Simulation summary

According to HSE06 hybrid DFT, K₂CuF₈ (space group C2/m) has a computed minimum direct band gap of 2.31 eV. At the HSE06 hybrid DFT level, C₆H₄Cl₂N₂NiS (space group Pmma) shows a computed minimum direct band gap of 2.98 eV. According to HSE06 hybrid DFT, Y2SnF8 (space group C2/m) has a computed minimum direct band gap of 5.40 eV, a computed fundamental gap including spin–orbit effects of 5.10 eV and a computed spin-orbit-corrected direct band-gap energy of 5.34 eV. At the HSE06 hybrid DFT level, KInPaCl₆ (space group P-31c) shows a computed minimum direct band gap of 3.37 eV. At the HSE06 hybrid DFT level, CsV(SO₄)₂ (space group R-3) shows a computed minimum direct band gap of 3.47 eV. At the HSE06 hybrid DFT level, Au2S (space group P4/nmm) shows a computed minimum direct band gap of 1.06 eV and a computed fundamental gap including spin–orbit effects of 0.00 eV. At the HSE06 hybrid DFT level, Ag₂TeSeS₂ (space group Cc) shows a computed minimum direct band gap of 1.87 eV, a computed fundamental gap including spin–orbit effects of 1.83 eV and a computed spin-orbit-corrected direct band-gap energy of 1.83 eV. At the HSE06 hybrid DFT level, CsAlPo2 (space group C2/c) shows a computed minimum direct band gap of 2.39 eV, a computed fundamental gap including spin–orbit effects of 1.86 eV and a computed spin-orbit-corrected direct band-gap energy of 1.86 eV.